{"compound": "H-covered InP(001)-2×2", "system": "reaction Zn(CH3)2(g) + H* → ZnCH3* + CH4(g) (exchange with a surface group; the molecule's C atom bonds to the surface group's H atom, and the rest of the molecule stays on the surface) at a surface P atom, one H on each dimer, 1.39 nm² cell", "method": "transition-state theory on RPBE//r²SCAN+rVV10", "remark": "not checked against measurements", "log10 of the reaction rate per free site in s⁻¹ from the gas at 1 Torr and 400 °C": -8.0, "log10 of the reaction rate per free site in s⁻¹ from the gas at 1 Torr and 550 °C": -6.1, "log10 of the reaction rate per free site in s⁻¹ from the gas at 1 Torr and 700 °C": -4.8}
{"compound": "w-GaN(0001) capacitor with NiO2-terminated LaNiO3(001) electrodes under short-circuit boundary conditions", "system": "8 cation planes thick, cubic perovskite LaNiO3 strained to fit the film, single domain", "method": "r²SCAN+rVV10", "remark": "not checked against measurements; an electrode reconstructed; an interface reacted; sensitive to spin", "E_⊥ in the film (normal to the film plane, negative if opposing P) [MV/cm]": -0.4}
{"compound": "clean Cu(111) + 1.5 H/nm²", "system": "recoil ejection of H from the surface, kick along the outward normal to the H atom, which has 3 H-Cu bonds to the surface and is outermost, 0.66 nm² cell at 0 K, one trajectory after a recoil of 2.719 eV", "method": "r²SCAN molecular dynamics", "normal kinetic energy of the H atom at 2.43 fs [eV]": 2.20, "normal kinetic energy of the H atom at 5.37 fs [eV]": 1.23, "normal kinetic energy of the H atom at 9.68 fs [eV]": 0.47, "normal kinetic energy of the H atom at 15.17 fs [eV]": 0.23}
{"compound": "a-Al2O3 (7.2 OH/nm²)", "system": "Zr atom (in C8H25N4Zr; bonded to 4 N, and to 2 O of the surface) of reacted Zr(NMe2)4 (turned into C8H25N4Zr (with H from the slab, on O)), coverage 0.45 per nm²", "method": "r²SCAN on r²SCAN+rVV10 geometries", "remark": "one small patch, and a learned potential made the glass; the surface is metastable, as it has a lower form; other products may be lower", "atoms-in-molecules (AIM) charge on Zr in the ground state [e]": 2.47, "Zr Bader charge (core-hole state, incl. hole charge) [e]": 2.40, "extra electrons in the adsorbate's Bader volumes with the core hole relative to the ground state (overestimate of charge transfer)": 0.20}
{"compound": "*CH3CH2C(O)CHCCCH → *CH2CH2C(O)CHCCCH + *H over Ir(100)", "method": "r²SCAN+rVV10//rev-vdW-DF2", "remark": "not checked against measurements", "reaction energy relative to isolated adsorbed species, without coadsorbate interactions [eV]": -0.54}
{"compound": "beta-gallium oxide", "space_group": "C2/m", "system": "substitutional gold on the gallium site (AuGa), on the Ga site with 6 O neighbours at a mean 2.00 Å, net spin 0 μB at charge 0 and 1 μB at charge -1", "method": "r²SCAN", "remark": "such energies were too low in their lab check", "E_opt (vertical), electron photoionization to the conduction band from charge -1 [eV]": 1.76}
{"compound": "underdense amorphous InGaZnO4 of density 5.24 g/cm³", "system": "O atom (bonded to 2 In, 1 Ga and 1 Zn; 2.65 Å from the defect) at an O vacancy with one H 2.5 Å away (charge -1; as H on metal; the missing O was bonded to 2 In and 2 Zn; the metals nearest to the vacant site are In at 1.7 Å, Zn at 1.8 Å, In at 2.1 Å, Zn at 2.3 Å and Ga at 3.4 Å)", "method": "r²SCAN", "remark": "not checked against measurements; a learned potential made the glass; it may ionize in a larger cell; metals trap two of the electrons, and in HSE06 such forms are almost never as stable as charge +1; without the cell's charged background, about 0.2 eV higher per unit of positive charge; with the core hole its sign may differ", "O 1s binding energy shift in the initial-state approximation, relative to the O mean in the pristine film [eV]": -0.12, "change in the atom's initial-state O 1s binding energy on introducing the defect [eV]": 0.01}
{"compound": "Zn on Hf's site near the interface of amorphous HfO2 on amorphous In3GaZn2O8", "system": "2.0 Å into the amorphous HfO2 from interface 1, at a site bonded to 8 O", "method": "HISS", "remark": "one site in one model; includes a wider rearrangement of the stack; involves a charge at which the stack's own anions bond to each other; not converged with the cell's size; the same calculation in HSE06 missed its lab check", "Fermi level above the amorphous In3GaZn2O8 VBM at which charge states +2 and 0 have equal formation energy [eV]": 1.74, "Fermi level above the amorphous In3GaZn2O8 VBM at which charge states 0 and -2 have equal formation energy [eV]": 2.03}
{"compound": "an O vacancy in amorphous In-Ga-Zn oxide (In:Ga:Zn = 5:1:3)", "system": "168-atom sample no. 2", "method": "HISS", "remark": "a learned potential made the glass; not checked against measurements", "depth of the thermodynamic transition level ε(+2/0) below the CBM, using the most stable site for each charge [eV]": -0.36}
{"compound": "amorphous multicomponent oxide with In, Ga and Zn cations in a mole ratio of 1:3:6", "system": "O atom (bonded to 4 Zn; 3.37 Å from the defect) at interstitial H (charge +1; as a hydroxyl; nearest metals Ga at 2.4 Å, Zn at 2.6 Å, Zn at 2.6 Å, Ga at 2.8 Å and Zn at 3.1 Å)", "method": "r²SCAN", "remark": "such values missed their lab check; a learned potential made the glass", "¹⁷O QCC (C_Q) [MHz]": 2.22, "quadrupolar asymmetry parameter η_Q": 0.44}
{"compound": "Al2O3 on In3GaZn2O8 (both amorphous)", "system": "O atom (bonded to 3 Al at 1.77 to 1.94 Å; 2.4 Å from the defect's centre; 4.5 Å into the amorphous Al2O3 from the interface) at an O vacancy (charge +2; 3.3 Å into the amorphous Al2O3 from the interface) in a stack", "method": "PBEsol ΔSCF on HSE06 geometries", "remark": "atoms' shifts narrowly missed their lab check; one small model of the interface; includes a wider rearrangement of the stack", "O 1s binding energy shift with respect to the same atom without the defect [eV]": 1.09, "initial-state O 1s binding energy shift relative to the same atom in the defect-free structure [eV]": 1.14, "O 1s chemical shift due to final-state effects, relative to the same atom in the defect-free system [eV]": -0.05}
{"compound": "amorphous TiSi2O6", "system": "one NH3 molecule, at one cell's bottleneck, in a ring of 3 Ti, 3 Si and 6 O atoms, centred 1.84 Å from the nearest atom of the undisturbed glass, closest contact H to O 2.00 Å", "method": "transition-state theory on r²SCAN+rVV10", "remark": "not checked against measurements; a learned potential made the glass; uncertain by an order of magnitude or more; a real film may be far more permeable", "log₁₀[P/(mol m⁻¹ s⁻¹ Pa⁻¹)] (that cell, dilute gas, 200 °C)": -20.5, "log₁₀[P/(mol m⁻¹ s⁻¹ Pa⁻¹)] (that cell, dilute gas, 400 °C)": -19.1, "log₁₀[P/(mol m⁻¹ s⁻¹ Pa⁻¹)] (that cell, dilute gas, 900 °C)": -17.5}